{"compound": "CrNbO4", "space_group": "C2/m", "method": "HSE06, on the structure from r²SCAN+U, of the electrons alone, at long wavelengths", "refraction index": 2.129, "birefringence magnitude": 0.089}
{"compound": "FeB2O4", "space_group": "I-4, No. 82", "method": "HSE06, of the electrons alone, at long wavelengths", "refraction index": 1.830, "birefringence magnitude": 0.074}